1. ZnHgSeTe [No. 160]: PBEsol E_form -0.30 eV per atom
2. In5GaSe6, sheet: r²SCAN E_form -0.66 eV per atom
3. Au2SO4 [Fddd]: r2SCAN+D3(BJ) E_form -0.68 eV per atom
4. Lu3ScGa2Al2O12 [No. 146]: r²SCAN E_form -3.23 eV per atom
5. Fe3Au5 [P2/m]: LDA E_form 0.25 eV per atom
6. Pb4SSeTe2 [No. 12]: PBEsol E_form -0.45 eV per atom
7. Bi2Sb2S3TeSe2 [No. 8]: r²SCAN (remark: doubtful: it includes the strain energy of another functional's geometry) E_form -0.26 eV per atom
8. Janus PtSSe [P3m1]: vdW-DF-C09 (remark: doubtful: it includes the strain energy of another functional's geometry) E_form -0.44 eV per atom
9. wurtzite AlAs: r2SCAN+D4 (remark: doubtful: it includes the strain energy of another functional's geometry) E_form -0.61 eV per atom; vs experimental value: AlAs (F-43m): formation enthalpy -27.8 kcal/mol, or -0.603 eV/atom (298 K)
10. InGa2Al2As5 [Cm]: r²SCAN (remark: doubtful: it includes the strain energy of another functional's geometry) E_form -0.50 eV per atom
11. LaYCl6 [No. 174]: WC (remark: doubtful: it includes the strain energy of another functional's geometry) E_form -2.41 eV per atom
12. Al6PSb2As3 [No. 6]: r²SCAN E_form -0.48 eV per atom